Relaxed structures from a DFT study of these cases:
- O on C's site with added H near the interface of SiO2 on 4H-SiC(11-20)
- O on C's site near the interface of SiO2 on 4H-SiC(11-20)

They can include metastable forms and reference structures, such as a clean host or a free molecule. Learned potentials proposed many of the starting structures, and made any amorphous part.

A periodic cell (C79H4O58Si106, charge +2), relaxed in r2SCAN:
247
Lattice="10.6618 0 0 0 10.0772 0 0.455 0.5969 26.1351" pbc="T T T"
C 8.105 2.123 0.516
Si 2.805 0.168 0.611
C 2.826 2.089 0.582
C 6.42 9.528 0.606
Si 8.121 0.222 0.7
Si 4.574 5.199 0.708
C 4.553 7.088 0.656
C 10.051 7.231 0.735
Si 6.344 7.634 0.651
C 1.087 9.524 0.75
Si 1.023 2.645 0.761
Si 6.333 2.734 0.757
C 0.935 4.541 0.773
C 6.338 4.605 0.808
Si 9.923 5.363 0.771
Si 1.176 7.68 0.878
Si 5.449 0.161 2.148
Si 9.023 2.74 2.121
Si 0.126 0.183 2.212
Si 3.701 2.68 2.174
C 3.687 4.563 2.237
C 7.271 7.118 2.218
Si 3.72 7.724 2.24
Si 9.047 7.782 2.221
C 3.676 9.627 2.192
C 9.015 9.669 2.223
C 5.464 2.049 2.254
C 0.122 2.067 2.259
C 9.029 4.631 2.262
Si 1.914 5.174 2.277
Si 7.251 5.234 2.294
C 1.984 7.044 2.369
Si 2.802 0.178 3.735
Si 8.129 0.206 3.745
C 2.797 2.07 3.74
C 8.136 2.099 3.718
C 6.359 9.626 3.722
Si 1.015 2.691 3.783
Si 6.354 2.693 3.77
C 1.019 4.572 3.816
C 6.351 4.582 3.81
Si 4.58 5.209 3.77
Si 9.912 5.223 3.793
C 4.612 7.109 3.777
C 9.916 7.125 3.782
Si 1.036 7.731 3.811
Si 6.38 7.743 3.753
C 1.029 9.62 3.761
Si 0.134 0.179 5.294
Si 5.466 0.178 5.27
C 0.131 2.069 5.326
C 5.466 2.07 5.315
Si 3.688 2.693 5.28
Si 9.02 2.703 5.278
C 3.689 4.584 5.32
C 9.021 4.59 5.33
Si 1.915 5.213 5.326
Si 7.245 5.218 5.322
C 1.923 7.109 5.349
C 7.253 7.114 5.312
Si 3.699 7.735 5.298
Si 9.024 7.745 5.304
C 3.691 9.623 5.293
C 9.015 9.635 5.299
Si 2.798 0.179 6.821
Si 8.13 0.183 6.827
C 2.798 2.073 6.839
C 8.13 2.076 6.839
Si 6.354 2.696 6.842
Si 4.582 5.212 6.844
Si 9.912 5.218 6.85
Si 6.362 7.739 6.832
C 6.353 9.625 6.833
Si 1.02 2.696 6.851
C 1.025 4.584 6.874
C 6.355 4.585 6.868
C 4.587 7.108 6.854
C 9.914 7.115 6.858
Si 1.026 7.738 6.854
C 1.022 9.626 6.851
C 5.461 2.072 8.398
C 10.792 2.075 8.41
Si 3.686 2.694 8.366
Si 9.015 2.698 8.374
C 3.691 4.585 8.402
C 9.023 4.587 8.397
Si 1.913 5.213 8.395
Si 7.25 5.215 8.384
C 1.917 7.111 8.406
C 7.249 7.111 8.39
Si 3.686 7.739 8.357
Si 9.025 7.74 8.377
C 3.687 9.623 8.383
C 9.016 9.627 8.385
Si 5.465 10.258 8.362
Si 10.79 10.26 8.376
C 2.792 2.074 9.919
C 8.122 2.073 9.931
Si 1.008 2.696 9.947
Si 6.349 2.691 9.928
C 6.36 4.583 9.941
Si 4.591 5.202 9.919
Si 9.913 5.211 9.919
C 4.6 7.101 9.934
C 9.914 7.109 9.935
Si 1.019 7.744 9.912
Si 6.373 7.748 9.903
C 1.014 9.63 9.936
C 6.348 9.627 9.922
Si 2.784 10.26 9.896
Si 8.129 10.258 9.91
C 1.031 4.585 9.953
Si 3.623 7.78 11.307
Si 3.67 2.676 11.445
Si 5.457 10.261 11.445
C 5.446 2.071 11.495
C 10.772 2.085 11.521
Si 9.002 2.695 11.462
C 3.703 4.596 11.487
C 9.03 4.586 11.467
Si 1.917 5.205 11.481
Si 7.258 5.203 11.457
C 1.936 7.105 11.477
C 7.249 7.105 11.46
Si 9.056 7.746 11.466
C 3.686 9.608 11.475
C 9.005 9.627 11.464
Si 10.782 10.266 11.471
C 2.738 2.041 12.933
C 8.081 2.055 13.008
Si 6.331 2.681 13.049
C 6.372 4.597 13.032
Si 4.591 5.03 13.039
Si 9.946 5.23 12.98
O 4.653 7.043 12.981
C 9.956 7.116 13.012
Si 1.065 7.753 13.014
Si 6.498 7.785 12.977
C 0.998 9.623 13.013
C 6.299 9.623 12.998
Si 2.75 10.245 12.993
Si 8.105 10.237 12.999
Si 1.009 2.723 13.07
C 1.079 4.62 13.056
C 3.745 9.517 14.448
Si 3.57 2.584 14.463
Si 8.976 2.731 14.465
C 9.039 4.613 14.49
Si 7.3 5.29 14.522
C 2.091 7.182 14.509
C 7.266 7.156 14.509
Si 3.832 7.7 14.465
Si 9.043 7.706 14.545
C 8.996 9.561 14.489
Si 10.707 10.227 14.523
C 5.359 2.04 14.584
C 10.722 2.042 14.601
C 3.734 4.511 14.613
Si 1.977 5.308 14.602
Si 5.465 10.226 14.6
H 8.512 9.941 15.398
H 2.865 2.105 15.667
O 4.807 7.203 15.665
O 0.959 5.059 15.834
O 3.134 9.355 15.802
O 6.187 9.447 15.848
O 5.47 2.686 15.895
O 6.445 5 15.874
Si 10.012 5.307 15.944
O 9.705 6.924 15.863
O 0.614 9.473 15.854
O 8.446 2.337 15.975
O 0.333 2.434 16.004
Si 5.003 4.277 16.045
Si 6.322 7.809 16.004
Si 1.782 8.367 15.984
Si 9.676 2.792 16.976
O 9.593 4.418 17.233
O 1.65 7.557 17.345
O 4.348 4.627 17.448
O 6.953 7.45 17.435
O 9.676 2.042 18.358
Si 7.168 8.096 18.946
Si 4.544 4.281 19.026
Si 1.723 7.774 18.965
O 8.606 8.848 18.965
O 5.851 9.02 19.116
O 3.298 8.056 19.177
O 3.938 2.834 19.292
O 6.119 4.289 19.348
O 0.614 8.897 19.324
O 3.756 10.444 19.604
O 1.405 6.457 19.849
Si 4.407 9.016 19.85
Si 9.31 2.09 19.941
O 3.768 5.358 19.911
Si 9.829 9.183 20.008
O 7.759 2.429 20.156
O 7.194 7.055 20.162
Si 3.29 1.73 20.255
O 1.693 1.937 20.258
O 9.68 0.633 20.475
O 10.17 3.188 20.742
Si 6.871 3.674 20.654
Si 2.471 5.69 20.819
Si 0.995 2.946 21.316
O 7.737 4.841 21.336
O 1.773 4.361 21.383
O 9.723 8.363 21.382
O 4.592 8.62 21.398
Si 7.175 6.324 21.614
O 5.781 3.233 21.735
O 3.706 1.767 21.81
O 3.009 6.602 22.045
O 5.653 6.337 22.176
Si 4.41 7.354 22.393
Si 4.994 2.194 22.67
O 1.013 2.281 22.799
O 8.112 6.982 22.751
Si 8.991 8.336 22.821
O 5.904 0.913 22.975
O 7.998 9.57 23.121
Si 7.197 0.655 23.911
O 8.078 2.024 23.92
O 4.422 7.9 23.908
O 4.541 2.897 24.04
O 10.044 3.774 24.042
O 10.142 8.274 23.963
Si 0.858 3.128 24.165
O 2.224 4.018 24.338
O 7.59 4.562 24.429
Si 8.645 3.304 24.731
Si 3.641 3.671 25.115
Si 3.967 8.36 25.374
Si 10.309 8.985 25.396
O 6.479 10.47 25.373
O 4.318 5.101 25.528
Si 7.771 5.8 25.493
O 7.453 7.425 25.462
O 0.976 9.959 25.523
O 3.878 9.998 25.479
O 9.155 10.119 25.519
O 0.756 2.455 25.641
H 6.013 2.881 25.736
O 9.38 5.655 25.674
O 2.48 7.747 25.703
H 1.918 5.535 26.038

A periodic cell (C79H4O58Si106), relaxed in r2SCAN:
247
Lattice="10.6618 0 0 0 10.0772 0 0.455 0.5969 26.1351" pbc="T T T"
C 8.097 2.124 0.514
Si 2.798 0.168 0.612
C 2.817 2.091 0.579
C 6.413 9.529 0.608
Si 8.113 0.222 0.706
Si 4.565 5.2 0.713
C 4.545 7.089 0.651
C 10.043 7.233 0.733
Si 6.337 7.634 0.656
C 1.08 9.526 0.747
Si 1.014 2.647 0.766
Si 6.323 2.735 0.763
C 0.927 4.542 0.77
C 6.33 4.607 0.808
Si 9.914 5.364 0.778
Si 1.169 7.681 0.879
Si 9.014 2.741 2.131
Si 0.12 0.184 2.217
Si 5.441 0.161 2.155
Si 3.691 2.681 2.181
C 3.678 4.565 2.233
C 7.262 7.119 2.215
Si 3.712 7.725 2.244
Si 9.039 7.782 2.228
C 3.668 9.629 2.182
C 9.008 9.67 2.219
C 5.455 2.05 2.251
C 0.113 2.067 2.255
C 9.02 4.632 2.261
Si 1.905 5.175 2.282
Si 7.242 5.235 2.303
C 1.975 7.045 2.36
Si 2.794 0.178 3.737
C 2.788 2.072 3.733
C 8.127 2.1 3.713
C 6.35 9.628 3.717
Si 8.121 0.206 3.751
Si 1.006 2.692 3.788
Si 6.344 2.694 3.779
C 1.01 4.574 3.811
C 6.342 4.584 3.808
Si 4.571 5.214 3.779
Si 9.904 5.225 3.801
C 4.603 7.113 3.766
C 9.906 7.127 3.776
Si 1.029 7.732 3.814
Si 6.369 7.744 3.76
C 1.02 9.621 3.753
Si 0.128 0.178 5.301
Si 5.455 0.178 5.28
C 0.121 2.068 5.317
C 5.458 2.073 5.313
Si 3.679 2.699 5.289
Si 9.011 2.704 5.286
C 3.682 4.589 5.316
C 9.011 4.591 5.326
Si 1.907 5.217 5.333
Si 7.235 5.222 5.332
C 1.913 7.111 5.333
C 7.241 7.117 5.307
Si 3.692 7.737 5.307
Si 9.011 7.746 5.311
C 3.68 9.626 5.275
C 9.008 9.636 5.291
Si 2.799 0.189 6.818
Si 8.121 0.18 6.832
C 2.789 2.082 6.827
C 8.122 2.077 6.834
C 4.565 7.122 6.844
C 9.9 7.117 6.846
Si 6.337 7.739 6.843
C 1.015 9.629 6.844
C 6.349 9.627 6.824
Si 1.012 2.698 6.852
Si 6.345 2.701 6.853
C 1.016 4.579 6.863
C 6.347 4.59 6.866
Si 4.57 5.233 6.857
Si 9.906 5.221 6.856
Si 1.016 7.735 6.853
C 3.698 9.658 8.333
Si 10.775 0.191 8.383
C 5.462 2.078 8.398
C 10.786 2.081 8.398
Si 3.675 2.694 8.379
Si 9.015 2.7 8.379
C 3.689 4.584 8.4
C 9.02 4.587 8.394
Si 1.908 5.213 8.395
Si 7.246 5.22 8.393
C 1.888 7.089 8.364
C 7.241 7.114 8.383
Si 9.016 7.738 8.384
Si 3.647 7.772 8.412
C 9.003 9.627 8.373
Si 5.457 10.262 8.362
C 2.787 2.068 9.908
C 8.128 2.066 9.929
Si 1.022 2.693 9.946
Si 6.353 2.688 9.934
C 6.367 4.572 9.94
Si 4.596 5.215 9.929
Si 9.92 5.226 9.92
C 4.633 7.076 9.891
C 9.908 7.117 9.92
Si 6.358 7.736 9.913
Si 1.071 7.773 9.909
C 6.342 9.624 9.924
C 0.967 9.66 9.926
Si 2.782 10.18 9.899
Si 8.126 10.248 9.915
C 1.032 4.581 9.951
Si 3.374 7.974 10.894
Si 3.671 2.674 11.437
C 5.458 2.072 11.495
C 10.777 2.083 11.525
Si 9.01 2.688 11.463
C 3.717 4.605 11.5
C 9.038 4.579 11.466
Si 1.927 5.213 11.485
Si 7.264 5.196 11.459
C 1.873 7.075 11.482
C 7.247 7.093 11.47
Si 9.056 7.735 11.461
C 9.002 9.617 11.467
C 3.698 9.69 11.496
Si 5.448 10.255 11.464
Si 10.778 10.265 11.466
C 2.743 2.04 12.939
C 8.087 2.033 13.009
Si 6.341 2.675 13.044
C 6.394 4.574 13.039
Si 4.624 5.086 13.048
Si 9.958 5.225 12.977
C 9.96 7.109 13.02
Si 1.081 7.738 13.003
Si 6.469 7.737 12.995
C 1.013 9.614 13.011
C 6.304 9.591 13.007
Si 2.778 10.238 12.996
Si 8.101 10.207 12.999
Si 1.019 2.716 13.072
C 1.086 4.605 13.062
O 4.806 6.906 13.185
Si 3.578 2.582 14.455
Si 8.983 2.714 14.455
C 9.054 4.597 14.494
Si 7.314 5.282 14.524
C 7.288 7.147 14.535
C 2.122 7.167 14.511
Si 3.882 7.657 14.462
Si 9.053 7.696 14.547
C 3.762 9.49 14.46
C 9.008 9.549 14.491
Si 10.72 10.206 14.513
C 5.365 2.026 14.578
C 10.727 2.022 14.602
C 3.749 4.498 14.612
Si 1.995 5.297 14.595
Si 5.472 10.211 14.593
H 8.526 9.934 15.397
H 2.884 2.1 15.665
O 0.982 5.042 15.84
O 4.797 7.236 15.763
O 3.129 9.373 15.811
O 5.487 2.676 15.895
O 6.455 4.991 15.882
Si 10.035 5.296 15.932
O 9.732 6.911 15.87
O 0.615 9.448 15.855
O 6.212 9.454 15.858
O 8.451 2.331 15.977
O 0.341 2.413 16.015
Si 5.011 4.266 16.021
Si 6.331 7.812 16.008
Si 1.805 8.361 15.959
Si 9.684 2.788 16.961
O 9.615 4.411 17.235
O 1.665 7.564 17.343
O 4.368 4.607 17.445
O 6.973 7.464 17.452
O 9.664 2.046 18.358
Si 1.738 7.772 18.946
Si 7.181 8.109 18.942
Si 4.564 4.272 19.009
O 8.617 8.869 18.986
O 5.866 9.038 19.141
O 3.314 8.037 19.197
O 3.977 2.82 19.301
O 0.636 8.898 19.341
O 6.135 4.29 19.36
O 3.739 10.431 19.61
O 1.415 6.454 19.837
Si 9.319 2.096 19.935
O 3.779 5.337 19.908
Si 4.415 9.014 19.851
Si 9.849 9.195 20.012
O 7.769 2.425 20.19
O 7.207 7.067 20.165
Si 3.301 1.73 20.253
O 1.706 1.956 20.255
O 9.71 0.647 20.483
O 10.179 3.201 20.734
Si 6.878 3.677 20.667
Si 2.483 5.692 20.803
Si 1 2.959 21.312
O 7.743 4.848 21.345
O 1.777 4.372 21.387
O 9.737 8.377 21.39
O 4.599 8.631 21.406
Si 7.181 6.334 21.611
O 3.714 1.763 21.81
O 5.787 3.243 21.751
O 3.02 6.605 22.032
O 5.66 6.346 22.175
Si 4.414 7.36 22.393
Si 4.995 2.198 22.676
O 8.118 6.992 22.748
O 1.013 2.291 22.793
Si 8.995 8.347 22.822
O 5.908 0.919 22.977
O 7.999 9.579 23.115
Si 7.2 0.661 23.918
O 8.077 2.031 23.918
O 4.414 7.9 23.907
O 4.529 2.896 24.041
O 10.038 3.776 24.038
O 10.14 8.282 23.966
Si 0.855 3.136 24.165
O 2.222 4.024 24.331
O 7.588 4.568 24.428
Si 8.641 3.309 24.742
Si 3.634 3.672 25.122
Si 3.959 8.361 25.378
Si 10.299 8.988 25.405
O 6.474 10.472 25.37
O 4.315 5.103 25.523
Si 7.763 5.801 25.501
O 7.445 7.426 25.459
O 0.962 9.966 25.52
O 3.867 10.001 25.47
O 9.141 10.122 25.514
O 0.753 2.46 25.635
H 6.009 2.89 25.735
O 9.374 5.657 25.673
O 2.468 7.754 25.693
H 1.909 5.537 26.035

A periodic cell (C79H4O58Si106, charge -2), relaxed in r2SCAN:
247
Lattice="10.6618 0 0 0 10.0772 0 0.455 0.5969 26.1351" pbc="T T T"
C 8.114 2.123 0.513
Si 2.824 0.163 0.614
C 2.838 2.085 0.579
C 4.571 7.087 0.638
C 6.437 9.532 0.629
Si 8.139 0.222 0.718
Si 4.589 5.195 0.704
C 10.07 7.231 0.731
Si 6.364 7.636 0.662
C 1.104 9.521 0.743
Si 1.036 2.645 0.774
Si 6.345 2.739 0.764
C 0.956 4.541 0.769
C 6.358 4.611 0.805
Si 9.942 5.361 0.777
Si 1.195 7.678 0.881
Si 9.042 2.742 2.134
Si 0.153 0.183 2.22
Si 5.473 0.159 2.169
C 5.482 2.049 2.247
Si 3.717 2.68 2.181
C 3.71 4.564 2.224
C 7.296 7.12 2.21
Si 3.747 7.724 2.24
Si 9.072 7.783 2.232
C 3.7 9.627 2.179
C 9.041 9.671 2.221
C 0.14 2.067 2.26
C 9.052 4.633 2.255
Si 1.936 5.175 2.284
Si 7.274 5.237 2.303
C 2.009 7.046 2.36
Si 2.829 0.181 3.738
C 2.819 2.073 3.726
C 8.159 2.102 3.708
C 6.388 9.631 3.718
Si 8.157 0.209 3.759
Si 1.039 2.694 3.794
Si 6.377 2.697 3.777
C 1.047 4.576 3.809
C 6.379 4.586 3.801
Si 4.607 5.212 3.775
Si 9.939 5.226 3.8
C 4.642 7.112 3.757
C 9.946 7.127 3.77
Si 1.067 7.733 3.823
Si 6.409 7.748 3.759
C 1.058 9.622 3.751
Si 0.169 0.182 5.308
Si 5.5 0.184 5.282
C 0.159 2.073 5.316
C 5.495 2.076 5.301
Si 3.716 2.7 5.287
Si 9.049 2.71 5.29
C 3.721 4.589 5.303
C 9.052 4.596 5.318
Si 1.948 5.219 5.341
Si 7.277 5.225 5.333
C 1.959 7.114 5.339
C 7.291 7.121 5.293
Si 3.737 7.739 5.301
Si 9.062 7.749 5.313
C 3.724 9.629 5.268
C 9.05 9.64 5.287
Si 2.839 0.188 6.823
Si 8.167 0.191 6.836
C 2.831 2.082 6.816
C 8.16 2.085 6.824
C 4.628 7.116 6.82
C 9.958 7.122 6.838
Si 6.401 7.747 6.835
C 1.063 9.634 6.838
C 6.393 9.634 6.813
Si 1.052 2.705 6.863
Si 6.382 2.707 6.851
C 1.059 4.593 6.864
C 6.39 4.595 6.853
Si 4.611 5.222 6.851
Si 9.947 5.224 6.86
Si 1.072 7.746 6.873
C 3.733 9.63 8.336
Si 0.178 0.191 8.393
C 0.165 2.085 8.395
C 5.496 2.086 8.378
Si 3.717 2.71 8.376
Si 9.056 2.712 8.382
C 3.724 4.597 8.376
C 9.06 4.599 8.382
Si 1.956 5.227 8.413
Si 7.288 5.231 8.394
C 1.968 7.122 8.398
C 7.304 7.125 8.355
Si 3.745 7.742 8.366
Si 9.08 7.748 8.383
C 9.063 9.637 8.362
Si 5.504 10.267 8.367
C 2.817 2.07 9.875
C 8.164 2.089 9.91
Si 6.383 2.715 9.934
C 1.068 4.605 9.945
C 6.399 4.603 9.92
Si 4.615 5.214 9.932
Si 9.957 5.227 9.926
C 4.643 7.116 9.875
C 9.986 7.121 9.907
Si 6.417 7.753 9.892
C 1.067 9.635 9.919
C 6.403 9.641 9.89
Si 2.836 10.273 9.876
Si 8.178 10.271 9.909
Si 1.058 2.715 9.953
Si 1.104 7.749 9.958
Si 3.719 2.689 11.431
C 3.732 4.537 11.421
C 9.058 4.603 11.45
C 7.338 7.139 11.408
Si 3.795 7.806 11.401
Si 9.11 7.757 11.44
C 9.082 9.646 11.427
C 3.729 9.659 11.37
Si 5.501 10.286 11.434
C 5.498 2.09 11.459
C 10.82 2.096 11.507
Si 9.049 2.717 11.46
Si 2.009 5.24 11.499
Si 7.273 5.244 11.471
C 2.039 7.136 11.506
Si 10.854 10.271 11.48
O 4.866 7.404 12.612
C 2.783 2.03 12.898
Si 6.443 7.848 12.884
C 6.43 9.694 12.938
C 8.129 2.086 12.983
Si 6.342 2.74 13.031
C 1.124 4.632 13.038
C 6.352 4.625 13.005
Si 9.991 5.239 12.961
C 10.006 7.122 12.97
C 1.065 9.624 13.012
Si 2.855 10.223 12.973
Si 8.171 10.272 12.961
Si 1.082 2.735 13.065
Si 4.465 5.029 13.094
Si 1.144 7.757 13.07
C 3.835 9.661 14.327
Si 9.018 2.741 14.437
C 7.273 7.181 14.428
C 9.064 9.569 14.444
Si 3.582 2.458 14.494
C 9.041 4.623 14.464
Si 7.271 5.32 14.464
Si 9.042 7.716 14.455
Si 5.486 10.238 14.508
Si 10.792 10.201 14.54
C 5.418 2.05 14.562
C 10.769 2.035 14.603
Si 2.074 5.333 14.588
C 3.692 4.336 14.693
C 2.011 7.215 14.66
Si 3.549 8.196 15.222
H 8.55 9.937 15.339
H 2.867 1.897 15.659
O 4.843 7.285 15.696
O 0.958 5.02 15.774
O 6.414 5.034 15.835
O 9.71 6.938 15.796
O 6.268 9.486 15.78
O 5.591 2.665 15.899
Si 10.032 5.314 15.882
Si 6.353 7.848 15.905
O 0.608 9.465 15.932
O 8.49 2.345 15.966
O 0.376 2.42 16.026
Si 5.007 4.22 15.993
Si 1.398 8.07 16.255
O 2.889 8.553 16.702
Si 9.717 2.82 16.938
O 9.618 4.441 17.211
O 4.362 4.569 17.437
O 7.012 7.495 17.373
O 0.923 7.262 17.606
O 9.705 2.1 18.366
Si 7.044 8.094 18.878
Si 4.434 4.277 19
O 5.598 8.816 19.041
O 8.389 9.009 19.038
Si 1.378 7.675 19.096
O 3.98 2.772 19.321
O 2.967 7.941 19.29
O 5.969 4.439 19.47
O 0.44 8.953 19.456
O 3.593 10.367 19.564
O 3.492 5.278 19.835
Si 4.164 8.897 19.778
Si 9.258 2.171 19.905
O 7.703 2.552 20.054
O 1.131 6.449 20.142
O 7.184 7.082 20.139
Si 9.639 9.278 20.05
Si 3.249 1.681 20.227
O 1.66 1.96 20.273
O 9.536 0.726 20.534
Si 6.802 3.735 20.656
O 10.126 3.209 20.79
Si 2.331 5.656 20.892
Si 0.941 2.915 21.358
O 7.702 4.868 21.355
O 9.567 8.431 21.412
O 4.43 8.59 21.354
O 1.714 4.316 21.529
Si 7.14 6.358 21.581
O 3.702 1.7 21.782
O 5.789 3.205 21.773
O 5.613 6.359 22.129
O 2.986 6.513 22.106
Si 4.351 7.343 22.376
Si 4.961 2.164 22.66
O 0.98 2.21 22.831
O 8.045 6.983 22.773
Si 8.916 8.338 22.868
O 5.867 0.892 23.005
O 7.931 9.558 23.203
Si 7.158 0.676 23.949
O 8.053 2.033 23.919
O 4.414 7.907 23.887
O 4.501 2.872 24.024
O 10.045 3.753 24.045
O 10.107 8.272 23.971
Si 0.856 3.098 24.179
O 2.217 3.997 24.341
O 7.609 4.569 24.43
Si 8.643 3.3 24.744
Si 3.639 3.66 25.122
Si 3.979 8.358 25.367
Si 10.313 8.984 25.405
O 6.468 10.511 25.415
O 4.334 5.089 25.514
Si 7.791 5.804 25.5
O 7.476 7.43 25.463
O 0.986 9.954 25.509
O 3.882 9.996 25.464
O 9.167 10.128 25.525
O 0.759 2.446 25.658
H 6.028 2.917 25.728
O 9.403 5.66 25.667
O 2.492 7.746 25.693
H 1.938 5.532 26.033

A periodic cell (C79H4O58Si106, charge -1, net moment 1 μB), relaxed in r2SCAN:
247
Lattice="10.6618 0 0 0 10.0772 0 0.455 0.5969 26.1351" pbc="T T T"
C 8.115 2.12 0.515
Si 2.823 0.161 0.61
C 2.841 2.083 0.576
C 4.571 7.085 0.638
C 6.434 9.529 0.63
Si 8.137 0.22 0.715
Si 4.588 5.193 0.701
C 10.069 7.228 0.731
Si 6.363 7.632 0.659
C 1.103 9.518 0.742
Si 1.038 2.641 0.769
Si 6.345 2.735 0.763
C 0.954 4.538 0.768
C 6.356 4.607 0.804
Si 9.941 5.359 0.773
Si 1.194 7.675 0.877
Si 9.043 2.738 2.131
Si 0.151 0.18 2.217
Si 5.472 0.158 2.168
Si 3.719 2.677 2.177
C 3.709 4.561 2.225
C 7.295 7.117 2.211
Si 3.744 7.721 2.237
Si 9.072 7.78 2.228
C 3.698 9.626 2.179
C 9.04 9.667 2.221
C 5.484 2.047 2.25
C 0.142 2.065 2.26
C 9.051 4.629 2.256
Si 1.936 5.172 2.279
Si 7.272 5.234 2.299
C 2.007 7.042 2.357
Si 2.83 0.177 3.737
C 2.822 2.07 3.729
C 8.161 2.098 3.712
C 6.387 9.627 3.719
Si 8.158 0.205 3.755
Si 1.041 2.69 3.791
Si 6.379 2.693 3.777
C 1.047 4.572 3.808
C 6.379 4.583 3.802
Si 4.607 5.211 3.772
Si 9.94 5.224 3.797
C 4.641 7.11 3.757
C 9.945 7.125 3.771
Si 1.067 7.73 3.816
Si 6.408 7.743 3.759
C 1.057 9.619 3.751
Si 0.169 0.178 5.304
Si 5.498 0.178 5.283
C 0.163 2.069 5.318
C 5.498 2.072 5.307
Si 3.719 2.697 5.286
Si 9.052 2.704 5.288
C 3.724 4.587 5.306
C 9.054 4.592 5.32
Si 1.949 5.216 5.333
Si 7.277 5.221 5.328
C 1.957 7.111 5.335
C 7.287 7.116 5.297
Si 3.735 7.737 5.301
Si 9.058 7.745 5.31
C 3.723 9.626 5.27
C 9.05 9.636 5.287
Si 2.843 0.185 6.82
Si 8.17 0.182 6.835
C 2.835 2.079 6.821
C 8.167 2.079 6.829
Si 4.619 5.228 6.849
C 4.62 7.12 6.83
C 9.954 7.118 6.838
Si 6.394 7.741 6.838
C 1.063 9.629 6.839
C 6.395 9.629 6.817
Si 1.058 2.698 6.859
Si 6.39 2.701 6.851
C 1.064 4.584 6.862
C 6.395 4.59 6.856
Si 9.953 5.222 6.855
Si 1.069 7.738 6.865
C 3.737 9.643 8.337
C 0.175 2.081 8.399
C 5.507 2.08 8.386
Si 3.727 2.703 8.371
Si 9.062 2.702 8.382
C 3.74 4.592 8.383
C 9.07 4.59 8.384
Si 1.961 5.219 8.4
Si 7.295 5.222 8.389
C 1.956 7.107 8.386
C 7.297 7.116 8.366
Si 9.073 7.742 8.38
Si 3.72 7.76 8.389
C 9.062 9.63 8.365
Si 0.173 10.264 8.391
Si 5.507 10.262 8.364
C 2.84 2.089 9.893
C 8.176 2.073 9.918
Si 6.4 2.697 9.933
C 1.086 4.593 9.944
C 6.416 4.584 9.924
Si 4.643 5.22 9.924
Si 9.973 5.226 9.919
C 4.668 7.101 9.875
C 9.975 7.118 9.906
Si 6.425 7.744 9.908
Si 1.11 7.761 9.938
C 1.058 9.648 9.922
C 6.402 9.632 9.899
Si 2.844 10.247 9.887
Si 8.182 10.254 9.912
Si 1.069 2.704 9.954
Si 3.584 7.881 11.144
Si 3.727 2.703 11.438
C 9.091 4.582 11.448
C 7.323 7.112 11.435
Si 9.107 7.744 11.446
C 9.078 9.626 11.438
C 3.737 9.685 11.414
Si 5.506 10.262 11.449
C 5.508 2.083 11.475
C 10.833 2.088 11.516
Si 9.064 2.691 11.462
C 3.771 4.614 11.476
Si 1.988 5.219 11.491
Si 7.32 5.217 11.454
C 1.962 7.101 11.507
Si 10.85 10.262 11.483
C 2.796 2.054 12.902
O 4.898 6.905 12.867
C 8.145 2.036 12.991
Si 6.397 2.703 13.032
C 6.449 4.588 13.012
Si 4.69 5.202 13.016
Si 10.01 5.23 12.965
C 10.008 7.111 12.977
Si 6.421 7.721 12.951
C 1.075 9.622 13.014
C 6.384 9.601 12.956
Si 2.864 10.233 13.012
Si 8.154 10.205 12.972
Si 1.085 2.723 13.075
C 1.138 4.623 13.051
Si 1.136 7.755 13.075
Si 3.638 2.6 14.422
Si 9.039 2.703 14.447
C 3.822 9.665 14.374
C 5.427 2.068 14.538
C 9.095 4.59 14.476
Si 7.348 5.292 14.505
C 7.318 7.149 14.476
Si 9.072 7.693 14.478
C 9.07 9.544 14.457
Si 5.475 10.233 14.527
Si 10.798 10.181 14.545
C 10.788 2.009 14.611
C 3.806 4.548 14.562
Si 2.064 5.346 14.596
C 2.017 7.212 14.657
Si 3.557 8.188 15.254
H 8.561 9.912 15.356
H 2.919 2.21 15.647
O 4.867 7.29 15.721
O 1.022 4.977 15.809
O 9.774 6.902 15.795
O 6.285 9.488 15.783
O 5.532 2.712 15.867
O 6.488 5.019 15.874
Si 10.085 5.278 15.904
Si 6.382 7.85 15.935
O 0.615 9.441 15.932
O 8.502 2.325 15.973
O 0.39 2.394 16.029
Si 5.033 4.301 15.979
Si 1.397 8.049 16.276
O 2.889 8.52 16.726
Si 9.733 2.785 16.954
O 9.654 4.41 17.221
O 4.341 4.601 17.404
O 7.043 7.498 17.39
O 0.918 7.245 17.62
O 9.722 2.063 18.373
Si 7.039 8.1 18.9
Si 4.414 4.295 18.978
O 5.575 8.788 19.026
Si 1.355 7.677 19.119
O 8.364 9.038 19.058
O 3.934 2.799 19.288
O 2.936 7.969 19.31
O 5.955 4.435 19.435
O 0.407 8.953 19.448
O 3.626 10.386 19.552
O 3.486 5.312 19.807
Si 4.155 8.903 19.785
Si 9.26 2.17 19.913
O 7.707 2.566 20.015
Si 9.619 9.287 20.069
Si 3.243 1.692 20.213
O 1.116 6.448 20.158
O 7.186 7.087 20.152
O 1.648 1.937 20.267
O 9.524 0.733 20.564
Si 6.795 3.738 20.626
O 10.131 3.216 20.783
Si 2.332 5.657 20.887
O 7.692 4.865 21.335
Si 0.945 2.906 21.352
O 9.553 8.427 21.42
O 4.43 8.592 21.357
O 1.739 4.299 21.507
Si 7.138 6.352 21.59
O 5.788 3.196 21.741
O 3.697 1.718 21.767
O 5.609 6.354 22.13
O 2.987 6.509 22.103
Si 4.35 7.341 22.375
Si 4.96 2.171 22.646
O 0.979 2.209 22.827
O 8.046 6.966 22.785
Si 8.906 8.329 22.878
O 5.857 0.896 23.004
O 7.913 9.543 23.213
Si 7.146 0.671 23.949
O 8.048 2.024 23.922
O 4.414 7.903 23.887
O 4.508 2.888 24.01
O 10.042 3.747 24.045
O 10.103 8.268 23.973
Si 0.853 3.094 24.176
O 2.213 3.995 24.341
O 7.604 4.562 24.431
Si 8.64 3.293 24.74
Si 3.64 3.661 25.113
Si 3.977 8.355 25.365
Si 10.312 8.982 25.404
O 6.461 10.508 25.419
O 4.33 5.09 25.515
Si 7.79 5.798 25.496
O 7.476 7.425 25.464
O 0.986 9.951 25.511
O 3.88 9.993 25.463
O 9.167 10.125 25.527
O 0.758 2.442 25.657
H 6.024 2.907 25.732
O 9.401 5.654 25.667
O 2.491 7.742 25.692
H 1.935 5.528 26.032
